Calculations on ZnEt2 adsorbed on TiN(111), with a full layer of O in the places of the next N, and H on one O in three (molecular adsorption, coverage 0.62 nm⁻²) with rev-vdW-DF2 (remark: not checked against measurements; an idealized termination) yield an adsorption energy (negative if bound) of -0.59 eV. Calculations on MoCl<sub>5</sub> on clean W(110) (molecular adsorption, coverage 0.88 nm⁻²) with r²SCAN+rVV10 (remark: this method missed its lab check; at best metastable, as a reacted form is lower in r2SCAN+rVV10) yield an adsorption energy (negative if bound) of -6.56 eV. Calculations on RuCp2 adsorbed on α-cristobalite SiO2(101) with 4.9 Si-CH3 per nm² (molecular adsorption, coverage 0.61 nm⁻²) with rev-vdW-DF2//r²SCAN+rVV10 (remark: not checked against measurements) yield an adsorption energy (negative if bound) of -0.47 eV. Calculations on 2,3-dimethyl-1,3-butadiene adsorbed on hydroxylated α-Al2O3(0001), with 15.3 bridging OH per nm² (molecular adsorption, coverage 0.73 nm⁻²) with r²SCAN+rVV10 (remark: not checked against measurements) yield an adsorption energy (negative if bound) of -0.70 eV. Calculations on SiMe3F adsorbed on bare Mo(110) (molecular adsorption, coverage 0.89 nm⁻²) with rev-vdW-DF2 (remark: the same calculation in r2SCAN+rVV10 missed its lab check; at best metastable, as a reacted form is lower in r2SCAN+rVV10) yield an adsorption energy (negative if bound) of -0.54 eV. With r²SCAN+rVV10//rev-vdW-DF2, we obtain for SiHF<sub>3</sub>* on Ir(111) (remark: the same calculation in rev-vdW-DF2 missed its lab check) an adsorption energy E<sub>ads</sub> (negative = bound) of -0.33 eV and a ΔE<sub>f</sub> (vs. HF(g), SiH<sub>4</sub>(g), H<sub>2</sub>(g)) of -4.49 eV. Calculations on O<sub>2</sub> adsorbed on the fluorinated m-HfO<sub>2</sub>(-111) surface with a surface F density of 18.3 nm⁻² (molecular adsorption, coverage 0.76 nm⁻²) with r²SCAN+rVV10 (remark: not checked against measurements; the surface is metastable, as it has a lower form) yield an adsorption energy (negative if bound) of -0.18 eV. Calculations on TaCl5 adsorbed on amorphous InGaZnO4 with 6.9 OH per nm² (coverage 0.86 per nm², intact) with ωB97M-V//r²SCAN+rVV10 (remark: not checked against measurements; one small patch, and a learned potential made the glass; the surface is metastable, as it has a lower form; at best metastable, as a reacted form is lower in r2SCAN+rVV10; a bond of the surface opens) yield an adsorption energy (negative if bound) of -2.91 eV. Calculations on atomic H adsorbed on hydroxylated MgO(111), with 13.1 bridging OH per nm² (coverage of 1.09 nm⁻²) with rev-vdW-DF2//r²SCAN+rVV10 (remark: not checked against measurements; a self-trapped state could be lower; the gap nearly closes, so it's sensitive to the cell and method) yield an adsorption energy (negative if bound) of -0.74 eV and an E(adsorbate/surface) − E(surface) − ½E(H<sub>2</sub>) of 1.69 eV. Calculations on HCl on clean anatase TiO<sub>2</sub>(101) (molecular adsorption, coverage 0.86 nm⁻²) with ωB97M-V//r²SCAN+rVV10 (remark: not checked against measurements) yield an adsorption energy (negative if bound) of -0.53 eV. Calculations on HCl on a clean Ge(111) slab with a (2×2) adatom–rest-atom structure (molecular adsorption, coverage 0.60 nm⁻²) with RPBE-D3//r²SCAN+rVV10 (remark: the same calculation in r2SCAN+rVV10 missed its lab check) yield an adsorption energy (negative if bound) of -0.28 eV. With rev-vdW-DF2, we obtain for SiCl<sub>3</sub>OC(CH<sub>3</sub>)(CHC(CH<sub>3</sub>)(O))* on Si-terminated NiSi<sub>2</sub>(111) (remark: this method missed its lab check; a lower, chelated state may have been missed) an adsorption energy E<sub>ads</sub> (negative = bound) of -1.64 eV and a ΔE<sub>f</sub> (references: CH<sub>4</sub>(g), H<sub>2</sub>O(g), SiH<sub>4</sub>(g), HCl(g), H<sub>2</sub>(g)) of 0.87 eV. With r²SCAN+rVV10//rev-vdW-DF2, we obtain for SiCl<sub>2</sub> on Si-terminated Mo<sub>5</sub>Si<sub>3</sub>(110) (remark: the same calculation in rev-vdW-DF2 missed its lab check) an adsorption energy E<sub>ads</sub> (negative = bound) of -2.89 eV and a ΔE<sub>f</sub> (vs. HCl(g), SiH<sub>4</sub>(g), H<sub>2</sub>(g)) of -2.80 eV. With optB88-vdW//rev-vdW-DF2, we obtain for CH<sub>3</sub>C(CH<sub>2</sub>)CH<sub>3</sub> on Si-terminated Mo<sub>3</sub>Si(110) (remark: the same calculation in rev-vdW-DF2 missed its lab check) an adsorption energy E<sub>ads</sub> (negative = bound) of -0.66 eV and a ΔE<sub>f</sub> [CH<sub>4</sub>(g)/H<sub>2</sub>(g) reference] of 2.61 eV. With RPBE-D3//r²SCAN+rVV10, we obtain for adsorbed CHF<sub>3</sub> on unpassivated Si(100) with a p(2×2) buckled-dimer reconstruction (molecular adsorption, coverage 0.85 nm⁻²) (remark: the same calculation in r2SCAN+rVV10 missed its lab check) an adsorption energy (negative if bound) of -0.16 eV. Calculations on AlH<sub>2</sub>F on the mixed aluminum/nickel-terminated NiAl (110) surface with rev-vdW-DF2 (remark: this method missed its lab check) yield an adsorption energy E<sub>ads</sub> (negative = bound) of -2.00 eV and a formation energy, ΔE<sub>form</sub>, using solid Al, HF gas and H<sub>2</sub> gas as references of -2.44 eV.